Task: estimate the DFT (r2SCAN) result for Rh2CuAl5 (Pm).
Answer: electron-phonon coupling parameter 0.250 and conduction-electron mean free path at 300 K 12.19 nm

Task: estimate the DFT (PBEsol) result for the Nb-Cd compound NbCd$_3$ (Pm-3m).
Answer: electron-phonon coupling parameter 0.141 and conduction-electron mean free path at 300 K 15.30 nm

Task: estimate the DFT (r2SCAN) result for V$_5$Ge (vanadium germanide) (Cmmm).
Answer: electron-phonon coupling parameter 0.467 and conduction-electron mean free path at 300 K 3.631 nm

Task: estimate the DFT (r2SCAN) result for CaIrCu (Imma) (on the lattice of CaIrPd).
Answer: electron-phonon coupling parameter 0.766 and conduction-electron mean free path at 300 K 4.034 nm